crystal & system & functional & remark & distance from the projectile to its nearest atom (at 26.6 fs) [Å] & distance from the projectile to its nearest atom (at 29.8 fs) [Å] & distance from the projectile to its nearest atom (at 177.4 fs) [Å] & distance from the projectile to its nearest atom (at 345.4 fs) [Å] & distance from the projectile to its nearest atom (at 495.4 fs) [Å] & distance from the projectile to its nearest atom (at 609.4 fs) [Å] \\
\hline
p(2×2) asymmetric-dimer model of clean Si(100) & one impact of a neutral 50 eV Ar atom, incident along the normal, aimed at a point 0.1 Å from the middle of the widest gap between the top atoms, on a line that passes 2.00 Å from Si 1.4 Å below the top and 0.10 Å from Si 2.7 Å below the top, slab at 0 K, depths below the host's highest atom, negative above it & r²SCAN molecular dynamics & one trajectory, not a mean & 1.37 & 1.58 & 2.69 & 2.75 & 3.11 & 3.82 \\